Within PBEsol, W2MoO9 [Cmmm] (remark: doubtful: the gap is so narrow that the bands may be inverted) is found to have a mh* (harmonic average over directions) of 1.843 m₀.
Within AM05, strontium zirconium oxide [P63/mmc] is found to have a mh* (harmonic average over directions) of 1.624 m₀.
Mg4Zn3O7 [R-3m] (uniaxial [0001] strain of +2.25%) was studied in LDA, where its mh* (harmonic average over directions) equals 1.163 m₀.
Within WC, RbLiMgF4 [P4/mmm] (remark: doubtful) is found to have a mh* (harmonic average over directions) of 4.137 m₀.
Within PBE, LuTaO4 [P21] (remark: doubtful) is found to have a mh* (harmonic average over directions) of 4.118 m₀.
Cd3Pb5O8 [Imm2] was studied in r²SCAN (remark: doubtful), where its mh* (harmonic average over directions) equals 2.519 m₀.
cubic lanthanum aluminum oxide (+2% [110] uniaxial strain, lateral dimensions fixed) was studied in PBE (remark: doubtful), where its mh* (harmonic average over directions) equals 0.935 m₀.
Within r²SCAN, ScTaO4 [I41/a] is found to have a mh* (harmonic average over directions) of 1.758 m₀.
Within PBE+D3(BJ), IGZO [R3m] ((0001) plane strained biaxially by -1.5%) is found to have a mh* (harmonic average over directions) of 0.991 m₀, an elastic strain energy of 4.443 meV atom⁻¹ and a mean biaxial stress (tension positive) of -4.151 GPa.
tantalum(V) oxide [Cm] was studied in LDA (remark: doubtful: the differences between the cells may be largely numerical noise or rounding), where its mh* (harmonic average over directions) equals 2.144 m₀.
Within GFN1-xTB (tight binding), HfSi3C4 [R3m] (remark: doubtful) is found to have a mh* (harmonic average over directions) of 2.414 m₀.
Within r2SCAN+rVV10, GaAlN2 [R-3m] (at 12 GPa) (remark: doubtful) is found to have a mh* (harmonic average over directions) of 0.850 m₀.
Within PBEsol, LiLu4AlS8 [F-43m] is found to have a mh* (harmonic average over directions) of 0.542 m₀.
CdZnW2O8 [P2] ((100) plane strained biaxially by -1.5%) was studied in PBE (remark: doubtful), where its mh* (harmonic average over directions) equals 1.081 m₀.
A nanosheet of Al2TeSe was studied in LDA, where its mh* (harmonic average over directions) equals 0.235 m₀.
Pb2ZrSnSe6 [Cm] (sheared by +0.75% between the [100] and [010] axes) was studied in r²SCAN, where its mh* (harmonic average over directions) equals 1.058 m₀, its elastic strain energy equals 0.066 meV atom⁻¹ and its σ_shear equals 0.081 GPa.